At the DFT (r2SCAN) level, tetragonal CuRu2Mo3 in P4/mmm shows a ΔEf of 0.2 eV per atom.
At the DFT (r2SCAN) level, trigonal Ga3InPSb3 in P3m1 shows a ΔEf of -0.2 eV per atom.
According to DFT-PBEsol, hexagonal InAuTi in P63/mmc has a ΔEf of -0.3 eV per atom.
According to DFT (r2SCAN), tetragonal LiAgSrSi2 in I-4m2 has a ΔEf of -0.4 eV per atom.
At the DFT-PBEsol level, monoclinic Mg2Sr3BaSbAs3 in Cm shows a ΔEf of -1.0 eV per atom.
At the vdW-DF-cx level, trigonal V3TiC2P2 in P3m1 shows a ΔEf of -0.9 eV per atom.
At the hybrid DFT (HSE06) level, cubic GaMn2W in Fm-3m shows a ΔEf of 0.2 eV per atom.
According to PET-OMAD-S (machine-learned potential), monoclinic AlLaSeS in Pm has a ΔEf of -1.4 eV per atom.
At the PET-OMAD-S (machine-learned potential) level, TlK2InCl4 in P2/m shows a ΔEf of -1.4 eV per atom.
At the SevenNet-l3i5 (machine-learned potential) level, rhombohedral CoCaPH in R-3m shows a ΔEf of -0.7 eV per atom.
According to r2SCAN+D4, monoclinic AlCd2NaSe3S in Cm (remark: doubtful: it includes the strain energy of another functional's geometry) has a ΔEf of -1.0 eV per atom.
According to r2SCAN+D3(BJ)-ATM, rhombohedral TiZnLu2O6 in R-3 has a ΔEf of -3.2 eV per atom.
According to DFT (LDA), cubic Na2KP in Fm-3m has a ΔEf of -0.3 eV per atom.
At the SevenNet-l3i5 (machine-learned potential) level, tetragonal Ti2LaSi2N in I4/mmm shows a ΔEf of -0.7 eV per atom.
At the PET-MAD-S 1.6 (machine-learned potential) level, monoclinic BiBaBS4 in C2/m shows a ΔEf of -1.1 eV per atom.
At the hybrid DFT (HSE06) level, cubic WVHf2 in Fm-3m shows a ΔEf of 0.0 eV per atom.
At the DFT-PBEsol level, orthorhombic AgCs2Sb in Cmcm shows a ΔEf of -0.4 eV per atom.
At the OFR2 level, tetragonal LiCaAs in I4/mmm shows a ΔEf of -1.0 eV per atom.
At the vdW-DF2 level, Ta2Ru2CN in Pm shows a ΔEf of -0.2 eV per atom.
At the r2SCAN+D3(BJ)-ATM level, rhombohedral In3ScZn2O8 in R-3m shows a ΔEf of -2.1 eV per atom.
At the DFT (r2SCAN) level, tetragonal FeEuGe3 in I4mm shows a ΔEf of -0.3 eV per atom.
According to hybrid DFT (HSE06), cubic ScLiRb2F6 in Fm-3m has a ΔEf of -3.5 eV per atom.
At the vdW-DF3-opt2 level, tetragonal CuCsC2 in P4/mmm shows a ΔEf of 0.3 eV per atom.
At the AM05 level, monoclinic Zn3AgLa2 in Cm (remark: doubtful: it includes the strain energy of another functional's geometry) shows a ΔEf of -0.3 eV per atom.